First-principles data

Formula	System	Functional	Remark	Arrhenius activation energy of desorption of the gaseous product (250 °C) [eV]	Log10 of the prefactor of desorption of the gaseous product in s⁻¹ (250 °C)	Log10 of the rate constant of desorption of the gaseous product in s⁻¹ (250 °C)
amorphous HfO₂ surface bearing 6.7 OH groups per nm²	reaction [CH3S]* + HfCl4 → Cl* + [CH3S]HfCl3 at a full inhibitor layer of methanethiol (bound by MeSH + OH* → CH3S* + H2O; 3.3 per nm²), less one molecule per cell,, 1.19 nm² cell, gas at 10 Pa	transition-state theory on r²SCAN+rVV10	not checked against measurements; in the adsorbed product the ligand only bridges to the surface; one patch of a glass that a learned potential made; with estimated vibrations	1.58	19.2	3.9
low-cristobalite SiO₂(101) carrying 4.9 single (non-geminal) silanols per nm²	reaction O-H* + Hf(MeCp)2Me(OMe) → O-Hf(MeCp)2Me* + MeOH (Hf(MeCp)2Me(OMe) = methoxo(methyl)bis(methylcyclopentadienyl)hafnium), 1.63 nm² cell, gas at 10 Pa	transition-state theory on r²SCAN+rVV10	not checked against measurements	0.63	16.2	10.1